First-principles data

| formula | case | method | remark | result |
|---|---|---|---|---|
| AlMe2(OiPr) adsorbed on bare hexagonal La2O3(0001) | non-dissociative adsorption, θ = 0.83 nm⁻² | r2SCAN+rVV10 | not checked against measurements; counts from the monomer, though the vapour can be largely dimers | ΔE<sub>ads</sub> (negative means binding) -3.11 eV |
| SiH3CH3 adsorbed on Si-terminated tetragonal MoSi2(112) precovered with 3.6 (Cp) per nm² | cell cross-section 1.65 nm^2 | RPBE//rev-vdW-DF2 | the same calculation in rev-vdW-DF2 missed its lab check on clean surfaces; the search may have missed a lower arrangement of the layer | binding energy to the surface (negative if bound) 0.21 eV |
| Si2H6 adsorbed on Rh(111) precovered with 2.5 Me-amd per nm² | 1.57 nm² cell, Me-amd: N,N'-dimethylacetamidinate | optB88-vdW//rev-vdW-DF2 | the same calculation in rev-vdW-DF2 missed its lab check on clean surfaces; it may split as it lands | binding energy to the surface (negative if bound) -0.38 eV |
| H<sub>2</sub>* on Al/Rh-terminated RhAl(110) precovered with 13.8 H*/nm² | cell cross-section 1.01 nm^2 | r2SCAN+rVV10//rev-vdW-DF2 | the same calculation in rev-vdW-DF2 missed its lab check on clean surfaces | binding energy to the surface (negative if bound) -0.05 eV |
| CH<sub>3</sub> adsorbed on the Ir(111) surface precovered with 7.8 × 10^14 Cl atoms/cm² | cell cross-section 1.03 nm^2 | optB88-vdW//rev-vdW-DF2 | the same calculation in rev-vdW-DF2 missed its lab check on clean surfaces; the layer rearranges into a higher form than its reference, and a lower one may exist; the search may have missed a lower arrangement of the layer | binding energy to the surface (negative if bound) -1.75 eV; coverage-induced change in adsorption energy from the clean surface (positive if weaker) 0.45 eV |
| iPrOH adsorbed on bare GaAs(110) | non-dissociative adsorption, θ = 0.74 nm⁻² | ωB97M-V//r2SCAN+rVV10 | the same calculation in r2SCAN+rVV10 missed its lab check | ΔE<sub>ads</sub> (negative means binding) -1.18 eV |
| SiH<sub>3</sub>(NiPr<sub>2</sub>) on pristine hexagonal wurtzite ZnO(10-10) | non-dissociative adsorption, θ = 0.75 nm⁻² | HSE06-D3//r2SCAN+rVV10 | not checked against measurements; at best metastable, as a reacted form is lower in r2SCAN+rVV10 | ΔE<sub>ads</sub> (negative means binding) -1.45 eV |
| InMe3 adsorbed on bare TiC(100) | coverage 0.82 per nm², intact | rev-vdW-DF2 | the same calculation in r2SCAN+rVV10 missed its lab check; at best metastable, as a reacted form is lower in r2SCAN+rVV10 | ΔE<sub>ads</sub> (negative means binding) -1.21 eV |
| F adatom on Al-terminated Al<sub>3</sub>Ta(110) at an F precoverage of 8.6 nm⁻² | cell cross-section 1.4 nm^2 | optB88-vdW//rev-vdW-DF2 | the same calculation in rev-vdW-DF2 missed its lab check on clean surfaces; the surface itself rearranges | binding energy to the surface (negative if bound) -5.77 eV; coverage-induced change in adsorption energy from the clean surface (positive if weaker) -0.18 eV |
| SiH<sub>2</sub>I<sub>2</sub> adsorption on NH<sub>2</sub>- and H-covered Si(100)-2×1, one NH<sub>2</sub> and one H per dimer, all NH<sub>2</sub> on the same side of the row | non-dissociative adsorption, θ = 0.85 nm⁻² | RPBE-D3//r2SCAN+rVV10 | not checked against measurements; at best metastable, as a reacted form is lower in r2SCAN+rVV10 | ΔE<sub>ads</sub> (negative means binding) -0.49 eV |
| Ni(acac)2 adsorbed on Al-terminated Ni2Al3(10-11) | acac: acetylacetonate | rev-vdW-DF2 | this method missed its lab check | binding energy to the surface (negative if bound) -5.51 eV; formation energy taking Ni(s), CH<sub>4</sub>(g), H<sub>2</sub>O(g) and H<sub>2</sub>(g) as the reference states 5.64 eV |
| CuI adsorbed on Al-terminated θ-CuAl2(001) precovered with 15.7 Al per nm² | 1.46 nm² cell | optB88-vdW//rev-vdW-DF2 | the same calculation in rev-vdW-DF2 missed its lab check on clean surfaces; the surface itself rearranges; it may split as it lands | binding energy to the surface (negative if bound) -3.40 eV; coverage-induced change in adsorption energy from the clean surface (positive if weaker) -0.22 eV |
| AlMe2(OiPr) adsorbed on aminated monoclinic HfO2(001), with 3.8 bridging NH2 and 3.8 bridging OH per nm² | non-dissociative adsorption, θ = 0.95 nm⁻² | ωB97M-V//r2SCAN+rVV10 | not checked against measurements; counts from the monomer, though the vapour can be largely dimers; the surface is metastable, as it has a lower form | ΔE<sub>ads</sub> (negative means binding) -2.57 eV |
| atomic Cl adsorbed on Si-terminated CoSi2(111) precovered with 3.4 (EtCp) per nm² | 1.49 nm² cell | r2SCAN+rVV10//rev-vdW-DF2 | the same calculation in rev-vdW-DF2 missed its lab check on clean surfaces; the layer rearranges into a lower form than its reference | binding energy to the surface (negative if bound) -3.00 eV |
| WOF<sub>4</sub> adsorbed on the F-precovered (14.5 nm⁻²), Si-terminated (112) surface of tetragonal WSi<sub>2</sub> | cell cross-section 1.24 nm^2 | RPBE//rev-vdW-DF2 | the same calculation in rev-vdW-DF2 missed its lab check on clean surfaces; the surface itself rearranges; the layer has a lower arrangement that the search missed; may include a further rebuilding of the surface | binding energy to the surface (negative if bound) 0.16 eV |
| SiH<sub>3</sub>CH<sub>3</sub> adsorbed on a MnP-type RhSi(011) slab (axes b < a < c), Si-terminated and precovered with 20.2 Rh per nm² | cell cross-section 1.58 nm^2 | rev-vdW-DF2 | this method missed its lab check on clean surfaces; it may split as it lands | binding energy to the surface (negative if bound) -1.21 eV; coverage-induced change in adsorption energy from the clean surface (positive if weaker) -0.72 eV |
| CH3 adsorbed on Ru/Si-terminated CsCl-type RuSi(110) precovered with 8.2 CH3 per nm² | cell cross-section 0.97 nm^2 | RPBE//rev-vdW-DF2 | the same calculation in rev-vdW-DF2 missed its lab check on clean surfaces; the surface itself rearranges; the layer rearranges into a higher form than its reference, and a lower one may exist | binding energy to the surface (negative if bound) -0.04 eV; coverage-induced change in adsorption energy from the clean surface (positive if weaker) 1.29 eV |
| RuCp2 adsorbed on diamond(111), with one H on each top C atom | non-dissociative adsorption, θ = 1.14 nm⁻² | HSE06-D3//r2SCAN+rVV10 | not checked against measurements | ΔE<sub>ads</sub> (negative means binding) -0.52 eV |
| O3 adsorbed on Ru(0001) precovered with 1.3 cod per nm² | 1.59 nm² cell, cod: 1,5-cyclooctadiene | r2SCAN+rVV10//rev-vdW-DF2 | the same calculation in rev-vdW-DF2 missed its lab check on clean surfaces; includes a transfer of charge that depends on the cell, and is probably overstated; an adsorbed state may be short-lived; only a state on top of the layer, and a chemisorbed one may have been missed; it may split as it lands | binding energy to the surface (negative if bound) -1.09 eV |
| H2 adsorbed on Si-terminated PtSi(011) (axes b < a < c) precovered with 15.8 Si per nm² | 1.58 nm² cell | RPBE//rev-vdW-DF2 | the same calculation in rev-vdW-DF2 missed its lab check on clean surfaces; the search may have missed a lower arrangement of the layer | binding energy to the surface (negative if bound) 0.03 eV |
| Ru(Me-amd)2(CO)2 adsorbed on Al-terminated RuAl(100) precovered with 14.9 Al per nm² | 1.61 nm² cell, Me-amd: N,N'-dimethylacetamidinate | r2SCAN+rVV10//rev-vdW-DF2 | the same calculation in rev-vdW-DF2 missed its lab check on clean surfaces; the surface itself rearranges; the layer is metastable | binding energy to the surface (negative if bound) -2.51 eV |
| (benzene)(1,3-cyclohexadiene)ruthenium adsorbed on bare Cu2O(111) | coverage 0.81 per nm², intact | r2SCAN+rVV10 | not checked against measurements; partly dissociated, with a bond stretched by over 18%; the surface is metastable, as it has a lower form | ΔE<sub>ads</sub> (negative means binding) -2.12 eV |
| SiH3(NEt2) adsorbed on bare monoclinic ZrO2(-111) | coverage 0.75 per nm², intact | r2SCAN+rVV10 | not checked against measurements | ΔE<sub>ads</sub> (negative means binding) -1.77 eV |
| NO/Si<sub>0.5</sub>Ge<sub>0.5</sub>(100) with OH bonded to the dimer Si and H bonded to the dimer Ge, alternating from side to side along the row | non-dissociative adsorption, θ = 0.82 nm⁻² | ωB97M-V//r2SCAN+rVV10 | not checked against measurements; one random arrangement of the alloy; at best metastable, as a reacted form is lower in r2SCAN+rVV10 | ΔE<sub>ads</sub> (negative means binding) -0.07 eV |